Simulation summary

Ce3 P4 Rh4 Y1 (space group C2)
functional: DFT (r2SCAN)
mean distance from Y to its 12 nearest neighbours: 3.073 Å
mean distance from Ce to its 12 nearest neighbours: 3.079 Å